vdW-DF-C09 gives V_Cl⁰ in ClSbTe [P3m1] (relative to the pure elements, supercell of 27 atoms) (remark: doubtful: it includes the strain energy of another functional's geometry) an energy of formation of 2.5 eV. DFT-PBEsol gives Vac_O⁰ (next to 1 Ni and 2 Te) in NiO10Te2V2 [P-1] (relative to the pure elements, supercell of 30 atoms) an energy of formation of 2.8 eV. optB88-vdW predicts that a neutral Ni-on-Si antisite (site 2 of 2) in RuCoNi2Si8 [I4/mmm] (24-atom cell, from the pure elements) (remark: doubtful: it includes the strain energy of another functional's geometry) has an energy of formation of 0.5 eV. DFT-r2SCAN gives V_F⁰ in F6Na2Ti [P-31m] (relative to the pure elements, supercell of 27 atoms) an energy of formation of 5.5 eV. r2SCAN+D3(BJ) predicts that V_Se⁰ (next to 1 Nb and 2 Ta) in Nb2Se8TaW [Pmm2] (relative to the pure elements, supercell of 24 atoms) has an energy of formation of 2.5 eV. DFT-r2SCAN gives V_Te⁰ (site 7 of 7) in CdHg6Te7 [Cm] (relative to the pure elements, supercell of 42 atoms) an energy of formation of 1.4 eV. MS-B86bl gives a neutral Sc-on-Ir antisite in Sc4IrAl3 [Pmmm] (32-atom cell, from the pure elements) (remark: doubtful: it includes the strain energy of another functional's geometry) an energy of formation of 3.0 eV. PET-OMat-S (machine-learned potential) predicts that a neutral Si vacancy in Y2TiNbSi2 [P-4m2] (24-atom cell, from the pure elements) has an energy of formation of 3.3 eV. PET-MAD-S 1.6 (machine-learned potential) predicts that a neutral Zn vacancy in TiPtNiZn [I-4m2] (32-atom cell, from the pure elements) has an energy of formation of 1.6 eV. DFT-r2SCAN predicts that V_In⁰ (6-fold site) in In5MgSe8 [I-4m2] (relative to the pure elements, supercell of 28 atoms) has an energy of formation of 2.0 eV. DFT-HSE06 predicts that V_Ga⁰ (next to 3 P and 1 Sb) in ordered GaP0.5As0.25Sb0.25 [Pm] (relative to the pure elements, supercell of 32 atoms) (remark: doubtful: it includes the strain energy of another functional's geometry) has an energy of formation of 3.5 eV. r2SCAN+D4 predicts that Bi_La⁰ in BiLaRb2S4 [P2/m] (relative to the pure elements, supercell of 32 atoms) has an energy of formation of 5.1 eV.